{"formula": "ScMo2B4", "sg": "Immm", "xc": "r2SCAN", "D_calc [g cm⁻³]": 6.65, "atomization energy per atom [eV atom⁻¹]": 6.43, "DOS at the Fermi level [per eV per atom]": 0.214}
{"formula": "In2Sb (indium antimonide)", "sg": "I4/mmm, tetragonal", "xc": "LDA", "D_calc [g cm⁻³]": 7.36, "DOS at the Fermi level [per eV per atom]": 0.38}
{"formula": "antiperovskite Ca3BiN", "xc": "r2SCAN", "D_calc [g cm⁻³]": 4.89, "energy relative to competing phases [meV atom⁻¹]": -124, "atomization energy per atom [eV atom⁻¹]": 3.88}
{"formula": "CdBeF4 (cadmium beryllium fluoride)", "sg": "I41/a, tetragonal", "case": "temperature: 300", "xc": "Boltzmann equation in PET-MAD, on a structure that the potential relaxed and DFT didn't", "mean lattice thermal conductivity κL at 300 K (BTE, machine learning potential) [W/(m·K)]": 3.48, "MLIP-BTE lattice thermal conductivity κL in the best-conducting direction at 300 K [W/(m·K)]": 4.08, "phonon thermal conductivity κph in the direction where it is lowest, from the Boltzmann equation with an ML potential at 300 K [W/(m·K)]": 2.30, "max-to-min anisotropy ratio of the phonon thermal conductivity at 300 K from BTE calculations with a machine-learned force field": 1.77, "average isotopically pure lattice thermal conductivity at 300 K (BTE, machine-learning potential) [W/(m·K)]": 3.50, "mode-averaged relative phonon linewidth ⟨Γ/ω⟩ (MLFF + BTE, 300 K) [%]": 2.9}